Computed values

Cl-exchanged β-Si$_{3}$N$_{4}$(0001) (6.0 NH$_{2}$ and 6.0 NH per nm², 4.0 NH$_{2}$→Cl exchanges per nm²), one impact of a neutral 25 eV Ar atom, incident along the normal, aimed at a point 0.1 Å from the highest Si atom, on a line that passes 0.53 Å from H 0.8 Å above the top and 0.93 Å from N at the top, slab at 0 K; r2SCAN molecular dynamics (remark: not checked against measurements; one trajectory, not a mean); outgoing angle of the reflected argon atom with respect to the surface normal: 21 °; angle through which the reflected Ar projectile is deflected from its original direction: 159 °